Calculated properties

At the HISS level, substitutional Nb on the Zr site (Nb_{Zr}) in K2Li2Te4Zr (No. 21) (1 in every 4 substituted) shows a computed HOMO-LUMO gap of 1.758 eV, a net spin magnetic moment per cell of 1 μ_B and a maximum local spin moment of 0.790 μ_B.

According to MACE-MPA-0 (machine-learned potential), BaFeSi3 (I4mm) has a C44 of 54.60 GPa, a Poisson's ratio (Hill) of 0.297, a longitudinal wave velocity of the polycrystalline aggregate of 5.940 km/s, a polycrystalline transverse sound velocity of 3.192 km/s and a Debye temperature from elastic constants of 399.9 K.

According to optB88-vdW, Hf substituting for Nb in Nb8Fe2PdSb4 (C2) (1 in 16) (remark: doubtful: it includes the strain energy of another functional's geometry) has a ΔE_sub of -0.54 eV.

At the MS1 level, a neutral Ar interstitial in La3Ru2 (R-3c) (30-atom cell, La-rich) (remark: doubtful: it includes the strain energy of another functional's geometry) shows a defect formation enthalpy ΔH_f of 2.39 eV.

According to GGA-PBEsol, In3ScZr2 (No. 65) has a density of electronic states g(E) within roughly 0.2 eV on either side of the Fermi level of 0.779 states/eV per atom.

At the LAK level, AlNb6Sn (No. 200) shows a V/N of 18.8 A^3/atom.

According to PET-OMAD-S (machine-learned potential), substitutional Se on the N site (Se_{N}) in Z-phase CrNNb (1 in every 8 substituted) has a ΔE_sub of 3.83 eV.

At the HSEsol level, NaRbSe (100) (No. 129) (film thickness 12.0 Å) (remark: doubtful: it includes the strain energy of another functional's geometry) shows a surface energy σ of 0.36 J m⁻².

According to GGA-PBEsol, the (11-20) surface of Mg2Cd3SeTe4 (R3m) (4.5 Å film) has a computed lowest direct bandgap of 2.253 eV.

At the r2SCAN meta-GGA level, S3SeSnTi (No. 156) shows a computed HOMO-LUMO gap of 0.190 eV.

At the HSE06 hybrid DFT level, C15 Ir2Zr (remark: doubtful: it includes the strain energy of another functional's geometry) shows a formation energy per atom of -0.78 eV/atom.

According to GGA-PBEsol, Ni8Ti (100) (No. 139) (film thickness 7.4 Å) has a density of electronic states g(E) within roughly 0.2 eV on either side of the Fermi level of 1.561 states/eV per atom, a spin polarisation in the vicinity of the Fermi level of -59.99 % and a maximum local spin moment of 0.653 μ_B.

According to GGA-PBEsol, BaIrO3 (No. 15) has a density of electronic states g(E) within roughly 0.4 eV on either side of the Fermi level of 0.594 states/eV per atom.

According to GGA-PBEsol, substitutional P on the S site (P_{S}) (site 1 of 2) in In3S2Se2 (No. 160) (1 in every 8 substituted) has a density of electronic states g(E) within roughly 0.4 eV on either side of the Fermi level of 0.260 states/eV per atom.

At the r2SCAN meta-GGA level, the (100) surface of NbNi2Si2 (I4/mmm) (5.4 Å film) shows a work function φ of 4.79 eV.

At the WC level, substitutional Ru on the In site (Ru_{In}) (site 1 of 2) in super-Cmcm InSb (1 in every 12 substituted) shows a density of electronic states g(E) within roughly 0.4 eV on either side of the Fermi level of 0.465 states/eV per atom.

According to r2SCAN meta-GGA, Co substituting for Ni in NiTa2O6 (P42/mnm) (1 in 4) has a net spin magnetic moment per cell of 9 μ_B and a maximum local spin moment of 2.640 μ_B.

According to PET-OMAD-S (machine-learned potential), Ca6LiN3Na2Se3 (No. 12) has a shear modulus (VRH average) of 30.50 GPa, a polycrystalline Young's modulus (Hill) of 77.43 GPa, a maximum zone-centre phonon frequency ω_max of the modelled cell of 608.4 cm^-1, an E_mix (ref. LiCa2NSe and NaCa2NSe, both P4/mmm) of -1.345 meV per atom, a Poisson's ratio (Hill) of 0.269 and a longitudinal wave velocity of the polycrystalline aggregate of 5.433 km/s.

According to SevenNet-l3i5 (machine-learned potential), Ni3Sn2 (No. 166) has a lowest ω_opt(Γ) (< 0 if imaginary) of 82.21 cm^-1.

At the DFT-LDA level, Pb3S2Se (Immm) shows a computed lowest direct bandgap of 0.236 eV.

According to HSE06 hybrid DFT, La2Ir2Pt2P3 (I-4m2) (remark: doubtful: it includes the strain energy of another functional's geometry) has a formation energy per atom of -1.34 eV/atom.

At the HSE06 hybrid DFT level, substitutional Pd on the Ru site (Pd_{Ru}) in Ba2Ga6IrRu (No. 225) (1 in every 4 substituted) (remark: doubtful) shows a ΔE_sub of -0.18 eV.

According to BEEF-vdW, Mg2ScSn3 (010) (No. 65) (film thickness 21.4 Å) has a computed bandgap of 0.00 eV.

At the HSE06 hybrid DFT level, the (100) surface of VMo (Pmmn) (9.2 Å film) shows a computed bandgap of 0.00 eV.